{"compound": "amorphous SiO₂ with a free OH density of 1.4 nm⁻²", "system": "etch step (*O)3SiF + HF(g) + HF(g) → (*O)2SiF2 + *OH + HF(g) (HF breaking the Si-O back bond, with a second HF as the proton's relay), at the Si that starts bonded to F at 1.58, O at 1.63, O at 1.63 and O at 1.65 Å, whose 1.65 Å bond breaks, 1.45 nm² cell", "method": "rev-vdW-DF2//r2SCAN+rVV10", "remark": "not checked against measurements; one patch of a glass that a learned potential made; one site of one small amorphous model; the surface is metastable, as it has a lower form", "energy of reaction for the most favourable site examined, with reactants and products at infinite separation [eV]": -1.83}
{"compound": "Al on Hf's site in a stack of monoclinic HfO2(001) between Ti3AlC(001) electrodes", "system": "2.8 Å from the electrode's outer plane at interface 1, at a site bonded to 6 O, 7.5×10¹³ per cm²", "method": "LAK", "remark": "one site in one model", "Bader electrons gained by the electrode from the defect": -0.13, "Q_Bader(Al) [e]": 2.58}
{"compound": "IGZO", "space_group": "P2/m", "system": "pair made of Si substituting for Ga and an O self-interstitial, Ga and Zn ordered in rows, charge -1, on the O site with 2 Ga at 1.89 to 1.90 Å and 2 Zn at 1.99 to 2.34 Å", "method": "DFT-r2SCAN", "Q_Zn (Bader, single atom at r = 2.6 Å from the defect centre) [e]": 1.32, "Q_O (Bader, single atom at r = 2.6 Å from the defect centre) [e]": -1.40, "mean QTAIM charge q(O) of 2 atoms 3.0 Å from the centre of the defect [e]": -1.30, "Q_Zn (Bader, single atom at r = 3.2 Å from the defect centre) [e]": 1.35, "Q_O (Bader, single atom at r = 3.2 Å from the defect centre) [e]": -1.29, "Q_Zn (Bader, single atom at r = 3.5 Å from the defect centre) [e]": 1.35}
{"compound": "Σ3 (110) twist grain boundary in fcc Rh", "method": "RPBE", "remark": "not checked against measurements; the cut leaves faces that lie above the crystal's plain ones", "interfacial work of separation [J/m^2]": 3.45}
{"compound": "otherwise clean GaN(10-10), with one Al atom in the nearest like top site that isn't bonded to the site", "system": "reaction CH3* + H* → CH4(g) (recombinative desorption) at two bonded surface atoms (Ga-CH3 and N-H), 1.32 nm² cell", "method": "ωB97M-V//r2SCAN+rVV10", "remark": "not checked against measurements", "ΔE to the non-interacting products (reaction energy) [eV]": 1.75, "ΔE(ads. products), pre-desorption reaction energy [eV]": 1.47, "desorption energy of the gas-phase product [eV]": 0.28}
{"compound": "gaseous PhCN", "system": "name: benzonitrile", "method": "binary-encounter-Bethe (BEB) theory on Hartree-Fock orbitals with an ωB97M-V threshold", "peak total electron-impact ionisation cross-section [Å²]": 14.4}
{"compound": "clean (0001) surface of ruthenium", "system": "reaction BuCN → C5H8N* + H* (by C-H scission; BuCN = pentanenitrile), 1.01 nm² cell", "method": "r2SCAN+rVV10", "Bader charge of the reacting Ru atom at the transition state [e]": 0.09, "Bader charge of the reacting C atom at the transition state [e]": -0.13, "Bader charge of the reacting H atom at the transition state [e]": -0.07}
{"compound": "aluminum substituting for gallium together with added hydrogen near the amorphous SiO₂/amorphous InGaZnO₄ interface", "system": "0.3 Å into the amorphous InGaZnO4 from interface 1", "method": "DFT-HSE06", "remark": "one site in one model; not checked against measurements", "hydrogen binding energy (positive when bound, relative to the free atom) for E_F at the top of the valence band of amorphous InGaZnO₄ [eV]": 5.68, "H binding energy with E_F at midgap of a-InGaZnO₄ (free-atom reference, positive = bound) [eV]": 4.37, "binding energy E_b referenced to an isolated H atom, positive for a bound state, for the Fermi level at the conduction band minimum of amorphous InGaZnO₄ [eV]": 3.06}
{"compound": "gas-phase reaction Sr(dmp)2 → Sr(dmp) + dmp", "system": "dmp: 3-dimethylaminopropyl", "method": "r2SCAN-D4//PBE0-D3(BJ)", "remark": "not checked against measurements", "enthalpy of bond dissociation at 298 K [kJ/mol]": 220.9}
{"compound": "Ge(100)-(2×1), with one H on each dimer atom", "system": "GeCl4 adsorbed, 1.28 nm² cell", "method": "ωB97M-V//r2SCAN+rVV10", "remark": "not checked against measurements", "molecular ΔE_ads (negative for binding) [eV]": -0.48}
{"compound": "gaseous Ir(C5Me5)", "system": "name: (pentamethylcyclopentadienyl)iridium", "method": "B2GP-PLYP-D3(BJ)//ωB97X-D3(BJ)", "remark": "not checked against measurements; a ground state's spin is unsure", "IP_vert [eV]": 5.70, "AIE [eV]": 5.58, "vertical electron affinity EA_v [eV]": 0.73, "adiabatic EA [eV]": 0.85}
{"compound": "Ni(EtCp) adsorbed on Ni/Si-terminated NiSi(111)", "method": "rev-vdW-DF2", "Bader charge on the adsorbate (net) [e]": -0.26, "ΔWF on adsorption, 1.16 nm² per adsorbate [eV]": -0.68, "ω_max of the adsorbate (harmonic) [cm^-1]": 3142}
{"compound": "amorphous HfO2 with 6.7 OH per nm²", "system": "reaction O-H* + HfCp2Cl2 → O-Hf(C5H5)2Cl* + HCl (HfCp2Cl2 = dichlorobis(cyclopentadienyl)hafnium) at a full inhibitor layer of acetylacetone (enol) (bound by Hacac + OH* → C5H7O2* + H2O; 3.3 per nm²), 1.19 nm² cell", "method": "ωB97M-V//r2SCAN+rVV10", "remark": "not checked against measurements; from a constrained structure, not a true saddle; one patch of a glass that a learned potential made", "transition-state energy relative to the separated reactants [eV]": 2.76, "E_TS − E_IS, with the adsorbed state as initial state (IS) [eV]": 3.58, "change in transition-state energy on inhibition, inhibited minus uninhibited, most favourable site on each surface [eV]": 3.38}
{"compound": "rutile TiO2 with 1 N for O and 1 interstitial H in 16 formula units", "system": "lowest arrangement found, stress-free, space group Cm, the ideal rutile cell's axes a ≤ b, single domain at 0 K and fixed strain", "method": "DFT-PBEsol", "remark": "the same calculation in r2SCAN+rVV10 missed its lab check; the rutile cell can't hold a distortion that may lower it; the cell is polar, so this may be a frozen ferroelectric's response; undoped rutile TiO2 comes out much too soft", "large-signal ε_r (E ∥ c, ±1 MV/cm)": 350, "P_c(E_c = 1 MV/cm) − P_c(0) for a field along c [μC cm⁻²]": 30.91, "energy storage density at 1 MV/cm along c [J/cm³]": 13.23}
{"compound": "gas-phase dissociative ionization e⁻ + PhCF3 → C7H5F2 (SMILES F[C](F)c1ccccc1) + F⁺ + 2 e⁻", "system": "parent molecule: trifluoromethylbenzene", "method": "r2SCAN-D4//ωB97X-D3(BJ)", "0 K thermochemical threshold energy [eV]": 22.37}
{"compound": "clean (110) surface of tungsten", "system": "reaction Zr(NMe2)4 → C8H23N4Zr* + H* (by C-H scission; Zr(NMe2)4 = tetrakis(dimethylamido)zirconium) at a full inhibitor layer of aniline (bound by aniline → C6H6N* + ½ H2; 2.0 per nm²), 1.48 nm² cell", "method": "r2SCAN+rVV10", "Bader charge of the reacting W atom at the transition state [e]": 0.20, "Bader charge of the reacting C atom at the transition state [e]": 0.25, "Bader charge of the reacting H atom at the transition state [e]": -0.21}
{"compound": "Ti(CH₃CH(CH₂)CH₃)F₃ on Al-terminated Al₃Ti(110)", "method": "rev-vdW-DF2", "remark": "this method missed its lab check", "formation energy ΔE_f with respect to solid titanium and gaseous CH₄, HF and H₂ [eV]": -4.00}
{"compound": "β-Si3N4(0001) with 6.0 Cl and 6.0 NH per nm²", "system": "recoil ejection of NH from the surface, kick along the outward normal to the group NH as a whole, which has 2 N-Si bonds to the surface and whose N lies 1.88 Å below the highest atom, 1.50 nm² cell at 0 K, one trajectory after a recoil of 11.86 eV", "method": "r2SCAN molecular dynamics", "change in potential energy ΔU at t = 4.51 fs [eV]": 2.33, "change in potential energy ΔU at t = 9.86 fs [eV]": 6.18, "change in potential energy ΔU at t = 17.16 fs [eV]": 7.73, "change in potential energy ΔU at t = 27.68 fs [eV]": 8.45, "change in potential energy ΔU at t = 42.75 fs [eV]": 8.76, "change in potential energy ΔU at t = 85.84 fs [eV]": 10.21}
{"compound": "dissociative electron ionisation of an isolated FeI₂(CO) molecule into FeI₂⁺, neutral CO and 2 outgoing electrons", "method": "B2GP-PLYP-D3(BJ)//ωB97X-D3(BJ)", "remark": "not checked against measurements; a ground state's spin is unsure", "0 K thermochemical threshold energy [eV]": 9.72}
{"compound": "the gas-phase ion-pair formation e⁻ + ZnCp → Zn⁺ + Cp⁻ + e⁻", "method": "r2SCAN-D4//ωB97X-D3(BJ)", "remark": "not checked against measurements", "0 K thermochemical threshold energy [eV]": 8.51}
{"compound": "TiN(100) (clean surface)", "system": "reaction AlHMe2 → C2H6Al* + H* (by C-H scission, with the H going to the surface's N; AlHMe2 = hydridodimethylaluminium), 1.16 nm² cell, gas at 10 Pa", "method": "transition-state theory on optB88-vdW//r2SCAN+rVV10", "remark": "r2SCAN+rVV10 missed its lab check on sticking probabilities; the product can fall back, so it assumes a further step that takes 1 s; with estimated vibrations", "log10 of the site-normalised net rate (s⁻¹) at 150 °C, parallel reactions not considered": -17.0, "log10 of the site-normalised net rate (s⁻¹) at 250 °C, parallel reactions not considered": -13.9, "log10 of the site-normalised net rate (s⁻¹) at 350 °C, parallel reactions not considered": -11.8, "log10 of the site-normalised net rate (s⁻¹) at 450 °C, parallel reactions not considered": -10.3}
{"compound": "Be-doped m-Hf₀.₅Zr₀.₅O₂ (P21/c), 6.25 cat% Be, with 3.12% compensating O vacancies", "system": "stress-free, one quasi-random Hf15Zr15Be2O62 cell", "method": "r2SCAN+rVV10", "remark": "not checked against measurements", "energy difference from the polar Pca2_1 phase, E − E(Pca2_1) [meV per formula unit]": -35.4}
{"compound": "CH₄ on unpassivated, bare Cu(100)", "system": "coverage 0.99 per nm², intact", "method": "r2SCAN+rVV10", "remark": "this method missed its lab check", "ΔE_ads (negative means binding) [eV]": -0.17}
{"compound": "vacant O site near the interface of the HfO₂/SiO₂ stack on the (001) face of Si", "system": "2.1 Å into the amorphous SiO2 from interface 2, the first interface of SiO2 with HfO2, at a site bonded to 2 Si, Fermi level at the VBM of Si, against O2 molecules", "method": "DFT-r2SCAN", "remark": "one site in one model; includes a wider rearrangement of the stack; not checked against measurements", "formation energy for a defect charge of +2 [eV]": 6.27}
{"compound": "B13 C2", "space_group": "R-3m", "system": "r2SCAN structure", "method": "r2SCAN + Boltzmann transport with a constant relaxation time", "remark": "this method missed its lab check on Hall coefficients for a constant mean free path", "ordinary low-field Hall coefficient R_H for B ∥ a at 295 K (negative for electrons) [×10⁻¹⁰ m³/C]": 0.689, "ordinary weak-field Hall coefficient at 295 K with the field along the c axis (negative for electron-like carriers) [×10⁻¹⁰ m³/C]": 0.073, "orientationally averaged weak-field ordinary Hall coefficient at 295 K [×10⁻¹⁰ m³/C]": 0.484}
{"compound": "diamond cubic silicon", "space_group": "Fd-3m", "system": "pair made of substitutional Zn and substitutional Zn, charge 0, spin 1, about D3d symmetry, nucleus: Si with 4 Si at 2.36 Å, 3.83 Å from the atom with the most spin, mean of 6 alike", "method": "DFT-HSE06", "remark": "the ground state is unsure; probably depends on the cell's size; the isotropic part lacks core polarization", "²⁹Si isotropic hf coupling (A_xx + A_yy + A_zz)/3 [MHz]": -1.80, "²⁹Si anisotropic HFCC A_aniso (A∥ = A_iso + 2A_aniso) [MHz]": -1.17}
{"compound": "the gas-phase dissociation CoCl2(NCMe)⁻ (in loosely held pieces) → CoCl(NCMe) + Cl⁻", "system": "NCMe: acetonitrile", "method": "ωB97M-V//ωB97X-D3(BJ)", "remark": "not checked against measurements", "dissociation energy at 0 K [eV]": 2.01}
{"compound": "h-boron nitride", "space_group": "P6₃/mmc", "system": "boron–nitrogen divacancy, at the measured lattice, charge -1, spin 1/2, about C2v symmetry, nucleus: B with 3 N at 1.44 to 1.47 Å, 2.87 Å from the atom with the most spin, mean of 2 alike", "method": "DFT-HSE06", "remark": "in a test radical the isotropic part was over 25% off the all-electron value", "A(¹¹B) principal value (smallest in magnitude) [MHz]": 0.01, "intermediate-magnitude principal value of the ¹¹B hyperfine tensor [MHz]": -1.75, "largest-magnitude principal value of A(¹¹B) [MHz]": -2.51, "core-polarization contribution to the ¹¹B isotropic hyperfine coupling constant [MHz]": 0.25}
{"compound": "molybdenum disilicide", "space_group": "I4/mmm", "system": "C11b structure, in compression along [110], other stresses relaxed", "method": "DFT-r2SCAN", "remark": "past the first instability in r2SCAN", "volumetric strain (expansion positive) under 16% compressive strain [%]": -8.4, "volumetric strain (expansion positive) under 18% compressive strain [%]": -7.6, "volumetric strain (expansion positive) under 19% compressive strain [%]": -6.9, "volumetric strain (expansion positive) under 20% compressive strain [%]": -5.4}
{"compound": "single Sc atom on freestanding graphene with a V3 defect", "system": "where it lands", "method": "r2SCAN+rVV10", "Bader charge on the Sc atom [e]": 1.77, "shortest Sc–C interatomic distance [angstrom]": 2.10}
{"compound": "CH₃C* → CH₃* + C* on Al/Sc-terminated Al₃Sc(111)", "method": "harmonic transition-state theory on optB88-vdW//rev-vdW-DF2", "remark": "the same calculation in rev-vdW-DF2 missed its lab check on barriers", "log10(k_1/s⁻¹), forward step, T = 200 °C": -3.8, "log10(k_1/s⁻¹), forward step, T = 300 °C": -0.7, "log10(k_1/s⁻¹), forward step, T = 400 °C": 1.5}
{"compound": "gaseous Ga(OH2)", "system": "name: aquagallium", "method": "binary-encounter-Bethe (BEB) theory on Hartree-Fock orbitals with an ωB97M-V threshold", "remark": "not checked against measurements", "Maxwellian electron-impact ionization rate coefficient at T_e = 2 eV [m³/s]": 3.3e-15, "Maxwellian electron-impact ionization rate coefficient at T_e = 3 eV [m³/s]": 1e-14, "Maxwellian electron-impact ionization rate coefficient at T_e = 5 eV [m³/s]": 3.1e-14, "Maxwellian electron-impact ionization rate coefficient at T_e = 10 eV [m³/s]": 8.5e-14}